{"formula": "In2Se2S", "sg": "R-3m", "xc": "r2SCAN+rVV10", "modulus of elasticity in shear [GPa]": 19, "tensile modulus [GPa]": 50}
{"formula": "monoclinic Mo1 O5 Si1", "sg": "P2/c", "xc": "r2SCAN+U+rVV10", "V/N [Å3/atom]": 11.8}
{"formula": "cubic Mg30 Sn1 Te32", "sg": "P-43m", "xc": "HSE06 hybrid DFT", "computed energy gap [eV]": 0.95}
{"formula": "tetragonal Bi1 Pd2 Pt5", "sg": "I4/mmm", "xc": "r2SCAN+rVV10", "net spin moment [Bohr magnetons per atom]": 0.00}